{"compound": "Pt3Ni5", "space_group": "R3m", "system": "(11-20) facet, 6.6 Å film", "method": "MEAM (force field)", "surface energy γ [J/m2]": 1.92}
{"compound": "AuCuSeS3", "space_group": "P21/m", "system": "(001) surface, 15.3 Å film", "method": "r2SCAN+rVV10", "surface energy γ [J/m2]": 0.43}
{"compound": "Cu2SiTe3", "space_group": "Imm2", "system": "(100) facet, 4.2 Å film", "method": "r²SCAN", "surface energy γ [J/m2]": 0.30}
{"compound": "YF3", "space_group": "P-3c1", "system": "(0001) facet, 3.5 Å film", "method": "r²SCAN", "surface energy γ [J/m2]": 0.59}
{"compound": "monoclinic SmNbO4", "system": "(010) facet, 5.5 Å film", "method": "MACE-MPA-0 (machine-learned potential)", "surface energy γ [J/m2]": 0.97}
{"compound": "HfNb2Si2", "space_group": "P4/mbm", "system": "(101) facet, 10.8 Å film", "method": "PET-OMAD-S (machine-learned potential)", "surface energy γ [J/m2]": 2.60}
{"compound": "CsCrSe2", "space_group": "R-3m", "system": "(11-20) facet, 5.8 Å film", "method": "r²SCAN", "surface energy γ [J/m2]": 0.42}
{"compound": "Ta5Pt", "space_group": "C2/m", "system": "(100) surface, 4.8 Å film", "method": "r²SCAN", "surface energy γ [J/m2]": 3.46}
{"compound": "Ca2Ir2In", "space_group": "P4/mbm", "system": "(100) facet, 10.3 Å film", "method": "LDA", "remark": "doubtful: it includes the strain energy of another functional's geometry", "surface energy γ [J/m2]": 1.52}
{"compound": "MoCo3Al2", "space_group": "P4/mmm", "system": "(110) surface, 3.9 Å film", "method": "GGA-PBEsol", "surface energy γ [J/m2]": 2.70}
{"compound": "Ag3Te", "space_group": "I4/mmm", "system": "(100) facet, 10.7 Å film", "method": "r²SCAN", "surface energy γ [J/m2]": 0.50}
{"compound": "BaCa3Pd", "space_group": "I4mm", "system": "(100) facet, 8.6 Å film", "method": "PET-OMat-S (machine-learned potential)", "surface energy γ [J/m2]": 0.38}
{"compound": "HfNiGa", "space_group": "P-62m", "system": "(10-10) facet, 5.9 Å film", "method": "PET-MAD-S 1.6 (machine-learned potential)", "surface energy γ [J/m2]": 2.41}
{"compound": "PuGe3", "space_group": "Pm-3m", "system": "(111) facet, 4.8 Å film", "method": "r²SCAN", "remark": "not the ground state; doubtful: it includes the strain energy of another functional's geometry", "surface energy γ [J/m2]": 0.84}
{"compound": "Ni3Si", "space_group": "I4/mmm", "system": "(100) facet, 8.7 Å film", "method": "LDA", "remark": "doubtful: it includes the strain energy of another functional's geometry", "surface energy γ [J/m2]": 2.66}
{"compound": "GdCo2B2", "space_group": "I4/mmm", "system": "(101) facet, 9.9 Å film", "method": "r²SCAN", "remark": "doubtful", "surface energy γ [J/m2]": 2.57}
{"compound": "V3Rh2Pt", "space_group": "P4/mmm", "system": "(110) facet, 3.8 Å film", "method": "optB88-vdW", "remark": "doubtful: it includes the strain energy of another functional's geometry", "surface energy γ [J/m2]": 2.64}
{"compound": "PtPd", "space_group": "P-6m2", "system": "(11-20) facet, 12.2 Å film", "method": "HSE", "remark": "doubtful: it includes the strain energy of another functional's geometry", "surface energy γ [J/m2]": 1.71}
{"compound": "Ti2RuNiSb2", "space_group": "I-42d", "system": "(110) facet, 10.6 Å film", "method": "BLYP", "remark": "doubtful: it includes the strain energy of another functional's geometry", "surface energy γ [J/m2]": 1.09}
{"compound": "Fe3Si4", "space_group": "C2/m", "system": "(001) facet, 8.9 Å film", "method": "r²SCAN", "remark": "doubtful: it includes the strain energy of another functional's geometry", "surface energy γ [J/m2]": 1.63}
{"compound": "Ni3Sn2Sb", "space_group": "Cmcm", "system": "(100) facet, 5.9 Å film", "method": "HSE", "remark": "doubtful: it includes the strain energy of another functional's geometry", "surface energy γ [J/m2]": 1.26}
{"compound": "Mg3Pt2PdGa3", "space_group": "P-62m", "system": "(10-10) facet, 6.0 Å film", "method": "SevenNet-0 (machine-learned potential)", "surface energy γ [J/m2]": 1.17}
{"compound": "Sc3Co2Pd", "space_group": "P4/mmm", "system": "(110) facet, 6.7 Å film", "method": "BEEF-vdW", "remark": "doubtful: it includes the strain energy of another functional's geometry", "surface energy γ [J/m2]": 1.60}
{"compound": "V2WMo2", "space_group": "R-3m", "system": "(0001) facet, 4.4 Å film", "method": "MACE-MPA-0 (machine-learned potential)", "surface energy γ [J/m2]": 3.18}
{"compound": "ceria (CeO2)", "space_group": "Fm-3m", "system": "(111) surface, 6.2 Å film", "method": "r2SCAN+SOC", "surface energy γ [J/m2]": 0.86, "experiment": "CeO2 (Fm-3m): mean surface energy 0.86 J/m² (surface enthalpy, hydrated surface, averaged over facets, calorimetry on nanoparticles)"}
{"compound": "V6WO12", "space_group": "R-3", "system": "(11-20) facet, 8.9 Å film", "method": "HSE", "remark": "doubtful: it includes the strain energy of another functional's geometry", "surface energy γ [J/m2]": 0.87}
{"compound": "VPt", "space_group": "P4/mmm", "system": "(110) surface, 5.7 Å film", "method": "r²SCAN", "surface energy γ [J/m2]": 2.80}
{"compound": "NaCuC2", "space_group": "P4/mmm", "system": "(110) surface, 10.5 Å film", "method": "PBEsol+D3(BJ)", "remark": "doubtful: it includes the strain energy of another functional's geometry", "surface energy γ [J/m2]": 0.36}
{"compound": "Pt4AgCu5", "space_group": "P4/mmm", "system": "(101) facet, 10.8 Å film", "method": "LDA", "remark": "doubtful: it includes the strain energy of another functional's geometry", "surface energy γ [J/m2]": 2.42}
{"compound": "HfFePtAl", "space_group": "F-43m", "system": "(110) facet, 4.4 Å film", "method": "MACE-MPA-0 (machine-learned potential)", "surface energy γ [J/m2]": 1.69}
{"compound": "Ca3ZnAl3Sn2", "space_group": "P-62m", "system": "(10-10) facet, 18.8 Å film", "method": "LDA", "remark": "doubtful: it includes the strain energy of another functional's geometry", "surface energy γ [J/m2]": 0.94}
{"compound": "WRh", "space_group": "P4/mmm", "system": "(101) facet, 6.7 Å film", "method": "GGA-PBEsol", "surface energy γ [J/m2]": 2.94}